Computed values

| Formula | Space group | System | Method | Remark | Result |
|---|---|---|---|---|---|
| quartz (SiO2) | P3221, No. 154 | hydrogen interstitial complexed with silicon-site hafnium, defect charge of +1 | r2SCAN meta-GGA | - | Q_Si (Bader, single atom at r = 4.3 Å from the defect centre) 3.23 e |
| Si(100)-(2×1), with one H on each dimer atom | - | surface Si atom (bonded to H and 2 Si, and to Si of the adsorbate; 0.6 Å above the adsorbate-free surface's top heavy atom) beside reacted SiCl2 (inserted into a surface Si-Si bond), coverage 0.85 per nm² | r²SCAN on r²SCAN+rVV10 geometries | other products may be lower | ground-state Bader charge of Si 0.95 e; net Bader charge of the core-ionized silicon atom, core-hole charge included -0.77 e |
| 4H-SiC | - | interstitial carbon complexed with a carbon-on-silicon antisite defect, 4H polytype, charge +2, on the Si site with 4 C at 1.88 to 1.89 Å, atom: Si with 4 C at 1.87 to 2.03 Å, 3.1 Å from the defect | r2SCAN meta-GGA | - | ground-state Bader charge of Si 2.67 e; shift in the QTAIM atomic charge of Si from its value in the defect-free crystal -0.07 e |
| β-Si3N4 | P63/m | C on Si's site next to a vacancy of N, charge +1, on the N site with 3 Si at 1.73 Å, atom: Si with 3 N at 1.74 to 1.76 Å, 1.6 Å from the defect | r2SCAN meta-GGA | the vacancy's electrons may be shared out unevenly | ground-state Bader charge of Si 2.29 e; shift in the QTAIM atomic charge of Si from its value in the defect-free crystal -0.79 e |
| CoSi2(111) (bare, Si-Co-Si termination) | - | surface Si atom (bonded to 4 Co and 2 Si, and to C of the adsorbate; 1.4 Å below the adsorbate-free surface's top heavy atom) beside reacted CF2 (split into CF (on Co and Si) and F (on Si)), adsorbed at a surface density of 0.91 × 10¹⁴ per cm² | r²SCAN on r²SCAN+rVV10 geometries | other products may be lower | ground-state Bader charge of Si 0.95 e; net Bader charge of the core-ionized silicon atom, core-hole charge included -0.16 e |